AsCuO2 (C2) / DFT (r2SCAN) (remark: signs depend on the cell's orientation) / piezoelectric charge constant (d34): -1.1 pC/N / piezoelectric charge constant (d36): -1.2 pC/N
AlSi2Y2 (Immm) / DFT (r2SCAN) / slope of ω(P) for the highest-energy phonon: 6.8 cm-1/GPa / Grueneisen coefficient of the highest-lying vibrational mode: 1.69 / minimum mode Grüneisen parameter for frequencies at or above 50 cm-1: 0.99 / elastic bulk modulus: 91 GPa